First-principles data

At the PBEsol level, the (100) surface of FeCo8 in I4/mmm (3.7 Å film) shows a density of states within about 0.2 eV of the Fermi level of 1.561 states/eV per atom, a spin polarisation near the Fermi level of -76.02 % and a largest spin moment on one atom of 2.403 μB.
At the rVV10 level, the tetragonal IrRh2Zn (100) surface in I-4m2 (t_film = 5.7 Å) shows a density of states within about 0.2 eV of the Fermi level of 1.185 states/eV per atom.
At the EV93 level, the hexagonal VIrGa (10-10) surface in P-62m (t_film = 18.6 Å) shows a density of states within about 0.2 eV of the Fermi level of 0.733 states/eV per atom.
According to r²SCAN, the hexagonal Ag3Zn3In (0001) surface in P6_3/m (t_film = 7.0 Å) (remark: doubtful) has a density of states within about 0.2 eV of the Fermi level of 0.313 states/eV per atom.